4H-SiC(0001), with one OH on each top Si atom, W atom (in F5W; bonded to 5 F, and to O of the surface) of the adsorbed product of the step O-H* + WF6 → O-WF5* + HF, coverage 1.02 per nm² / PBEsol ΔSCF on r²SCAN+rVV10 geometries (remark: not checked against measurements; an idealized termination; the product may have lower forms; less sure, as electrons probably drifted into a level that the hole pulls down; less sure for a transition metal in a compound) / core-level W 4f7/2 binding-energy shift (relative to W bonded to 6 F in gaseous WF6) -4.03 eV
alpha-alumina, substitutional technetium impurity at the aluminum site, charge +3, spin 1/2, about C1 symmetry, nucleus: O with 1 Tc at 1.85 Å and 3 Al at 1.93 to 2.13 Å, 1.85 Å from the atom with the most spin / PBEsol on HSE06 geometries (remark: the sign means little, as η is near 1) / quadrupole coupling eQVzz/h of ¹⁷O 2.95 MHz
amorphous InGaO_x (In/Ga = 3/1), In atom (with a share of the trapped electrons; neighbours O at 2.10, 2.25, 2.26 and 2.44 Å; nearest metal In at 3.04 Å; 1.68 Å from the defect) at an O vacancy (charge 0; the missing O was bonded to 4 In; nearest metals In at 1.7 Å, In at 2.3 Å, In at 2.6 Å, In at 2.7 Å and Ga at 2.9 Å) / r2SCAN (remark: not checked against measurements; a learned potential made the glass; it may ionize in a larger cell; with the core hole its sign may differ) / initial-state In 1s binding-energy shift (relative to its element's mean in the defect-free film) 0.20 eV / initial-state In 1s binding-energy shift (relative to the same atom without the defect) 0.35 eV
rearranged form of bare monoclinic HfO2(001), then modified (added HCl: 0.9 per nm²), recoil ejection of HfCl from the surface, HfCl incl. shared ligands, outward surface-normal kick, 5 Hf-O, 1 Cl-Hf surface bonds, Hf 1.97 Å below the top atom, 1.06 nm² cell, 0 K / r²SCAN+rVV10 on r²SCAN geometries (remark: not checked against measurements) / frozen-atom removal energy (to take neutral HfCl far away with every atom frozen) 21.41 eV
bare (10-10) face of AlN, O atom (in C12H10Co2O6; bonded to C; 2.8 Å above the adsorbate-free surface's top heavy atom) of reacted dicobalt hexacarbonyl tert-butylacetylene (rearranged), adsorbate coverage of 0.59 per nm² / HSE06 ΔSCF on r²SCAN+rVV10 geometries (remark: its lab check passed, but had no case like this; other products may be lower; less sure, as electrons probably drifted into a level that the hole pulls down) / core-level O 1s binding energy (from the vacuum level of the adsorbate-free surface, calibrated to one measured line) 538.42 eV
Al5Mo (R-3c), rearranged defect that began as C on Mo's site / PBEsol (remark: not checked against measurements; a host atom left its site as it relaxed) / formation energy relative to that of C's most stable site (extreme Al-rich limit, where a native defect costs no energy) 0.00 eV / formation energy relative to that of C's most stable site (extreme Mo-rich limit, where a native defect costs no energy) 2.37 eV / formation energy relative to that of C's most stable site (chemical potentials midway between their two extremes) 1.09 eV
solution-phase equilibrium [Sr(C4H5O6)(H2O)7]⁺ ⇄ [Sr(C4H4O6)(H2O)6] + H⁺ + H2O (solvent: water), ligand, in any protonation state: L-tartrate / LC-ωPBE-D3(BJ)/SMD//B3LYP-D4 with no outer waters and a literature proton hydration energy (remark: the same calculation in ωB97M-V/SMD missed its lab check; the method's mean absolute error on like measurements is 4.1 log units) / pKa at 25 °C 4.2
bare wurtzite ZnO(10-10) after O → 2 Cl substitution at 4.5 nm⁻², recoil ejection of ZnCl from the surface, one trajectory at a recoil energy of 9.182 eV, collective outward-normal kick to ZnCl including bridging ligands, 1 Zn-O, 2 Zn-Cl and 1 Cl-Zn surface bonds, Zn 1.23 Å below the highest atom, 1.34 nm² cell, 0 K, departing species defined as the kicked atoms and any ligands hanging on them, excluding any that split off / r²SCAN molecular dynamics (remark: may be off, as the trajectory didn't conserve energy well) / kinetic energy of the departing fragment along the normal (at 13.92 fs) 8.31 eV / kinetic energy of the departing fragment along the normal (at 25.36 fs) 7.51 eV / kinetic energy of the departing fragment along the normal (at 39.53 fs) 6.69 eV / kinetic energy of the departing fragment along the normal (at 54.44 fs) 5.79 eV / kinetic energy of the departing fragment along the normal (at 70.87 fs) 4.72 eV / kinetic energy of the departing fragment along the normal (at 88.06 fs) 3.59 eV
O vacancy decorated with NH near the interface of amorphous HfO2 on amorphous In2O3, 1.3 Å from interface 1 on the amorphous In2O3 side / r2SCAN (remark: one site in one model; a nearby site is lower; a lower state of another sort isn't counted; a lower structure may be missing; the passivant doesn't stay bonded at the defect; the defect moves or rebonds away from this site; includes a wider rearrangement of the stack; an unsure charge correction; its depth differs with its charge; not checked against measurements) / passivation reaction energy (negative if exothermic) exchanging atoms with N2 molecules and H2 molecules (Fermi level at mid-gap of amorphous In2O3) -0.87 eV / passivation reaction energy (negative if exothermic) from NH3, releasing H2 (Fermi level at mid-gap of amorphous In2O3) 0.12 eV
silicon (Si), boron–silicon complex (B(Si)–Si(i)), μ_tot(q = +1) = 0 μB, μ_tot(q = 0) = 1 μB / HISS (remark: one charge is never the lowest (negative U); this method missed its lab check) / transition level above valence band (+1/0) 1.10 eV / transition level below conduction band (+1/0) 0.32 eV
β-Si3N4(0001) with surface densities of 6.0 nm⁻² for NH2 and 6.0 nm⁻² for NH, band of the rock of CH3 bonded to Si (the higher in wavenumber of 2 such; 2 modes per cell) at the reacting site after the step N-H* + SiMe3(NMe2) → N-SiMe2(NMe2)* + CH4, cell area 1.5 nm² / r²SCAN+rVV10 (remark: the product may have lower forms) / share of the named motion in the band 56 %
amorphous In-Ga-Zn oxide (In:Ga:Zn = 1:1:2), O atom (bonded to 3 In and 1 Zn at 1.95 to 2.23 Å), defect-free, quenched sample 8 / r2SCAN (remark: such values missed their lab check; a learned potential made the glass) / quadrupole coupling C_Q of ¹⁷O -1.76 MHz / field-gradient asymmetry η 0.45
SiMe4 adsorbed on bare bixbyite In2O3(111), coverage 0.56 per nm², intact / rev-vdW-DF2//r²SCAN+rVV10 (remark: not checked against measurements) / adsorption energy (negative if bound) -0.54 eV
amorphous phase of In-Ga-Zn-O with 1:2:1 cation stoichiometry, O atom (bonded to 1 Ga and 2 Zn; 3.53 Å from the defect) at an O vacancy (charge +2; the missing O was bonded to 1 In, 1 Ga and 1 Zn; nearest metals Ga at 1.9 Å, Zn at 2.1 Å, In at 3.0 Å, In at 3.1 Å and In at 3.4 Å) / r2SCAN (remark: not checked against measurements; a learned potential made the glass; the structure isn't a minimum in HSE06; includes a lasting rearrangement of the glass; without the cell's charged background, about 0.2 eV higher per unit of positive charge; with the core hole its sign may differ) / initial-state O 1s binding-energy shift (relative to its element's mean in the defect-free film) -0.20 eV / initial-state O 1s binding-energy shift (relative to the same atom without the defect) 0.17 eV
Ru at the Ir(111)/N-terminated wurtzite AlN(000-1) coincidence interface, area per solute 0.77 nm², supercell with 4:3 surface cells, rotation angle 30°, in-plane strains in AlN of 1% and 1% / r2SCAN (remark: this method missed its lab check; an idealized interface, with no sites tried inside the AlN; the fracture surfaces are metastable; includes a transfer of charge that parted faces wouldn't have) / Rice-Wang change in the work of separation per solute atom (negative if embrittling) (solute on the AlN fracture surface) 0.84 eV / change in the work of separation per area (solute on the AlN fracture surface) 0.18 J/m²
hafnium silicate (HfSiO4) (I41/amd, tetragonal), substitutional vanadium impurity at the hafnium site, charge -1, spin 1, about Cs symmetry, nucleus: O with 1 Si at 1.62 Å, 1 V at 2.10 Å and 1 Hf at 2.22 Å, 2.1 Å from the atom with the most spin, mean of 2 alike / HSE06 / principal ¹⁷O hyperfine value (smallest in size) 1.50 MHz / principal ¹⁷O hyperfine value (middle in size) 3.63 MHz / principal ¹⁷O hyperfine value (largest in size) 4.92 MHz / core-polarization part of the isotropic ¹⁷O hyperfine coupling -0.06 MHz
gallium nitride (GaN), manganese–vacancy complex (Mn(Ga)–V(N)), charge +2, spin 3/2, about Cs symmetry, nucleus: Mn with 3 N at 1.90 to 1.91 Å, part of the defect and with the most spin / HSE06 (remark: transition-metal guests' couplings missed their lab check; may be spin-contaminated; the orbital term is left out, and may be large) / principal ⁵⁵Mn hyperfine value (smallest in size) -14.9 MHz / principal ⁵⁵Mn hyperfine value (middle in size) 24.4 MHz / principal ⁵⁵Mn hyperfine value (largest in size) -55.5 MHz / core-polarization part of the isotropic ⁵⁵Mn hyperfine coupling -307 MHz
amorphous phase of In-Ga-Zn-O with 4:1:1 cation stoichiometry, O atom (neighbours In at 2.03 Å (which has 5 O), In at 2.12 Å (5 O), In at 2.17 Å (5 O); 2.7 Å from the defect) at an O vacancy (charge 0; the missing O was bonded to 3 In; nearest metals In at 1.7 Å, In at 2.1 Å, In at 2.5 Å, In at 3.1 Å and In at 3.1 Å) / r²SCAN with half a core hole (remark: such values missed their lab check; a learned potential made the glass; it may ionize in a larger cell) / shift of the onset of the O K-edge absorption (relative to the same atom without the defect) -0.10 eV / shift of the centroid of the O K-edge absorption (relative to the same atom without the defect) -0.27 eV
germanium (Ge), arsenic–vacancy pair (As(Ge)–V(Ge)), μ_tot(q = -2) = 1 μB, μ_tot(q = -3) = 0 μB / DD-r²SCAN (remark: less sure for a partly filled level; depends on the cell's size) / transition level above valence band (-2/-3) 0.58 eV / transition level below conduction band (-2/-3) 0.12 eV
Sn_6 cluster on monolayer MoTe2, unreacted adsorbed state / PBEsol (remark: the same calculation in r2SCAN+rVV10 missed its lab check; the flat form isn't level) / energy of the heaped or upright form less the flat-lying form -1.25 eV
α-cristobalite SiO2(101) with 4.9 single silanols per nm², reaction Ta-O-H* + GaMe3 → Ta-O-GaMe2* + CH4 (next cycle's ligand exchange; following O-H* + TaCl5 → O-TaCl4* + HCl and then O-TaCl4* + H2O → O-TaCl3(OH)* + HCl and then O-TaCl3(OH)* + H2O → O-TaCl2(OH)2* + HCl and then O-TaCl2(OH)2* + H2O → O-TaCl(OH)3* + HCl and then O-TaCl(OH)3* + H2O → O-Ta(OH)4* + HCl; the grafted Ta is bonded to one O and one OH of the surface), 1.63 nm² cell / transition-state theory on r²SCAN+rVV10 (remark: this method missed its lab check on barriers; other bonds change too) / log10 of the rate constant of crossing the barrier in s⁻¹ (from the adsorbed state, 400 °C) 7.5
HCO on Mo(321) in the presence of preadsorbed Cp (2.4 × 10¹⁴ cm⁻²), surface cell area 1.67 nm² / RPBE//rev-vdW-DF2 (remark: the same calculation in rev-vdW-DF2 missed its lab check on clean surfaces; the layer rearranges into a lower form than its reference) / formation energy (against CH4(g), H2O(g) and H2(g)) 1.13 eV
gallium phosphide (GaP), silicon–vacancy complex (Si(Ga)–V(Ga)), charge 0, Cs symmetry, atom: the defect's Si, with 4 P as neighbours / r2SCAN (remark: the ground state's spin is unsure; a nearby empty level may soften the modes too much) / on-site force constant (stiffest axis, with all other atoms held) 14.5 eV/Å² / on-site force constant (middle axis, with all other atoms held) 13.3 eV/Å² / on-site force constant (softest axis, with all other atoms held) 12.6 eV/Å²
ZnO (P63mc) with P on 6.25% of the Zn sites (2.6×10²¹ cm⁻³), periodic array of neutral dopants, at the undoped r2SCAN lattice, site symmetry m, no spin-orbit coupling / LAK on r²SCAN geometries (remark: the same calculation in HSE06 missed its lab check) / rise of the absorption edge (undoped host with as many electrons in rigid bands) 1.965 eV / optical effective mass (undoped host with as many electrons in rigid bands) 0.579 m_e / unscreened plasma energy (undoped host with as many electrons in rigid bands) 2.51 eV